Calculated properties

## Mg5O6 (space group No. 139)
r2SCAN results
total magnetic moment per atom: 0.0 μB per atom

## Al3TiB8 (space group No. 191)
r2SCAN results
total magnetic moment per atom: 0.0 μB per atom